The reaction O-H* + O-Ga(OH)2* → (O)2Ga(OH)* + H2O (condensation; following O-H* + GaMe3 → O-GaMe2* + CH4 and then O-GaMe2* + H2O → O-GaMe(OH)* + CH4 and then O-GaMe(OH)* + H2O → O-Ga(OH)2* + CH4; the grafted Ga is bonded to one O and one OH of the surface) on a-SiO2 surface with an areal OH density of 4.1 × 10¹⁴ cm⁻² (lateral cell size 1.45 nm²) was studied in r2SCAN+rVV10 (remark: one patch of a glass that a learned potential made), where its highest occupied level of the slab (after the step, with any gaseous product gone, relative to vacuum) equals -8.04 eV, its lowest unoccupied level of the slab (after the step, with any gaseous product gone, relative to vacuum) equals -2.21 eV and its change in the cell's outward dipole (after the step, with any gaseous product gone, from the surface before the step) equals -0.25 e Å.